HfZrGe₄ (Amm2), superlattice period 1 + 1 by r²SCAN => mean distance from Zr to its 10 nearest neighbours 2.896 Å